DFT results

Crystal & Space group & Method & net spin moment [μB/atom] \\
\hline
Nb$_3$N$_2$ & R$\bar{3}$c, no. 167 & r2SCAN & 0.00 \\